- am-Ga₂O₃, O atom (bonded to 3 Ga at 1.81 to 1.95 Å), defect-free, quenched sample 7: LAK on r²SCAN geometries (remark: such values missed their lab check; a learned potential made the glass) electric quadrupole coupling constant C_Q of the O-17 nucleus 5.41 MHz
- AlH(CH₃)₂* → Al(CH₃)₂* + H* on Br-precovered, Al-terminated Al₃Ti(110) (8.6 Br/nm²), 1.4 nm² cell: r²SCAN+rVV10//rev-vdW-DF2 (remark: the same calculation in rev-vdW-DF2 missed its lab check on clean surfaces' barriers; the surface itself rearranges; the layer rearranges into a lower form than its reference; an adsorbed state may be short-lived; the layer has a lower arrangement that the search missed; counts from the reactant's rearranged layer; may include a further rebuilding of the surface; a lower path, on which other bonds change too, may exist) activation energy (E_a) relative to the adsorbed reactant state 0.43 eV